At the r²SCAN level, NaTiO₅As (space group #9) shows a static permittivity of 16.7. According to r²SCAN, Zr2N2Se (space group P63/mmc) has a static permittivity of 22.9. At the r²SCAN+rVV10 level, WMoO6 (space group Pc) shows a static permittivity of 49.2. At the r²SCAN level, TaTiInO₆ (space group #77) shows a static permittivity of 44.0.